DFT results

Compound, Space group, Case, Method, Remark, Result
amorphous oxide with a metal composition of In:Ga:Zn = 1:3:2, -, "O atom (neighbours Ga at 1.87 Å (which has 4 O), In at 2.08 Å (5 O), In at 2.48 Å (6 O)), melt-quench model no. 1, without defects", LAK ΔSCF on r²SCAN geometries, not checked against measurements; a learned potential made the glass, O 1s XPS binding energy shift vs. the mean over O atoms in the defect-free film -0.75 eV
Au6 cluster adsorbed on monolayer MoS₂, -, "lowest-energy geometry found, no chemical reaction with the support", HSE06+D3(BJ)//r²SCAN+rVV10, the same calculation in r2SCAN+rVV10 missed its lab check; the flat form isn't level, "E_b/n relative to isolated adatoms (positive = attractive) 1.39 eV; cluster binding energy per atom with respect to atoms in vacuum (> 0 if bound) 2.34 eV; fragmentation energy, N → 4 + 2 atoms, both fragments adsorbed 1.75 eV"
nitrided SiO₂ film on the Si(001) substrate, -, "N dangling bond (backed by two Si) with S in place of the N (charge 0; 2.1 Å into the amorphous SiO2 from the interface; nearest its centre are S at 0.0 Å, Si at 2.1 Å and Si at 2.1 Å) in a stack", PBEsol on HSE06 geometries, atoms' shifts narrowly missed their lab check; one small model of the interface, "initial-state O 1s core-level shift (CLS) in binding energy due to the defect for a single atom at 3.1 Å from its centre (3rd highest in value of 3 inequivalent sites there) -0.11 eV; defect-induced initial-state O 1s binding-energy shift for one atom 3.1 Å from the defect center (2nd highest value among 3 site types at that distance) 0.12 eV; initial-state O 1s binding-energy shift caused by the defect (mean over 2 atoms 3.1 Å from the defect's centre, the highest in value of 3 sorts there) 0.19 eV; initial-state O 1s core-electron binding energy shift (ΔCEBE) induced by the defect on one atom lying 3.3 Å from its centre, the lower in value of 2 classes at that radius -0.03 eV; defect-induced O 1s core-level binding energy shift (initial-state approximation, single atom at 3.3 Å from the defect centre, higher-valued of 2 groups there) 0.03 eV; defect-induced Si 2p BE shift in the initial-state approximation (one atom, 3.4 Å from the defect center) -0.06 eV"
"C54-TiSi₂(111), Si-terminated: cyclo[CH(SiI)CHCHCHCH]* → cyclo[CH(Si)CHCHCHCH]* + I*", -, -, rev-vdW-DF2, "this method missed its lab check; no saddle, as the path falls straight to the products", "barrier along the proposed path, relative to the adsorbed reactant 0.21 eV"
elementary step CH₃C(C)CH₂* + * → CH₃C(C)CH* + H* on TaSi₂(10-12) with Si termination, -, -, harmonic transition-state theory on optB88-vdW//rev-vdW-DF2, the same calculation in rev-vdW-DF2 missed its lab check on barriers; the surface itself rearranges, log10 of the forward rate constant in s⁻¹ at 200 °C 6.6; log10 of the forward rate constant in s⁻¹ at 300 °C 7.7; log10 of the forward rate constant in s⁻¹ at 400 °C 8.5
hydrogenated amorphous silicon carbonitride (SiCN:H) with 39% H (modelled as Si36N22C28H54), -, "reaction Si-H + CH3OH → Si-OCH3 + H2 of one molecule with one Si-H bond, at one 1.5 Å bond picked as typical, with the attacked Si bonded to 1 H, 1 N and 2 C, and the leaving H to 1 Si", r²SCAN on r²SCAN+rVV10 geometries, "barely checked against measurements; the glass is a bond-switching model; probably about 0.2 eV too low, to judge by coupled cluster on molecules", transition state energy E_TS (referenced to the free gas and pristine glass) 1.75 eV; reaction barrier measured from the molecule's most stable state beside the bond 2.04 eV
Y in place of Hf paired with a vacancy of O at the 180° domain wall on (100) in polar orthorhombic (Pca21) HfO2, -, "with the tetragonal pattern reversed and the polar layers in register, charge +1, defect at (0, 0, 0) and (0.25, -0.25, -0.25) of the non-polar parent's cell, 3-fold O site, one defect per 51 Å² of wall", PBEsol on r²SCAN+rVV10 geometries, "not checked against measurements; the defect changes its form as the wall passes; uncorrected for its images' field, which can attract the wall", unsigned energy difference of the defect between the two domains 0.136 eV
uncovered (111) face of copper, -, "surface Cu atom (bonded to 9 Cu, and to Ge of the adsorbate; level with the adsorbate-free surface's top heavy atom; one of 3 alike) beside reacted GeH2 (split into Ge (on Cu) and 2 × H (on Cu)), coverage = 1.14/nm2", r²SCAN on r²SCAN+rVV10 geometries, other products may be lower, "ground-state Bader charge of Cu -0.10 e; QTAIM charge of Cu in the presence of the core hole, including the hole's charge 0.39 e"
rutile-phase TiO₂, -, "(110) film clamped to the lattice of IrO2, space group Cmm2", r²SCAN+rVV10, not checked against measurements, oxygen character of the valence-band-edge states 1; titanium character of the conduction-band-edge states 0.95; oxygen character of the conduction-band-edge states 0.05
amorphous Si₃N₄ surface with 4.3 NH₂ nm⁻² and 4.3 NH nm⁻², -, "reaction [C3H4F3S]* + MoCl5 → Cl* + [C3H4F3S]MoCl4 at a full inhibitor layer of CF3C2H4SH (bound by CF3C2H4SH + NH2* → C3H4SF3* + NH3; 3.4 per nm²), less one molecule per cell,, cell footprint 1.16 nm², gas pressure set to 10 Pa", transition-state theory on r²SCAN+rVV10, not checked against measurements; its edge-sharing tetrahedra may be unusually reactive; one patch of a glass that a learned potential made; the reference layer relaxed to a lower form; the slab has a lower form; with estimated vibrations, "log10 of the net rate per site in s⁻¹ at 250 °C, for this reaction in the absence of competing ones -3.3; log10 of the net rate per site in s⁻¹ at 400 °C, for this reaction in the absence of competing ones -2.8; log10 of the net rate per site in s⁻¹ at 550 °C, for this reaction in the absence of competing ones -2.5"
reaction Ir(EtCp)(cod)* → Ir(cyclo[CCH2CH2CHCHCH2CH2CH])(EtCp)* + H* on Ir(111) precovered with 5.6 NH per nm², -, "1.61 nm² cell, cod: 1,5-cyclooctadiene", harmonic transition-state theory on rev-vdW-DF2, "this method missed its lab check on clean surfaces' barriers; the layer has a lower arrangement that the search missed; the layer rearranges into a higher form than its reference, and a lower one may exist; the search may have missed a lower arrangement of the layer; any barrier to entering the layer is left out; may be too fast, as any rise to the separated fragments isn't counted", "log10 of the reactive sticking coefficient at 300 °C, neglecting site blocking by the layer -6.2"
rutile GeO₂, P4₂/mnm, nitrogen replacing oxygen (N_O), r²SCAN with HSE06 band edges, such peaks were too low in GaN; this method missed its lab check on levels, PL peak position for radiative hole capture by the -1 charge state 1.33 eV